Simulation summary

A (110)-oriented surface of TiGeSi (F222, orthorhombic) (8.5 Å thick film) was studied in RPBE, where its density of states within about 0.2 eV of the Fermi energy equals 0.533 states/eV per atom.

Within r2SCAN meta-GGA, SnSi2Ge3 (P3m1, trigonal) is found to have a cell volume per atom of 24 Å3/atom.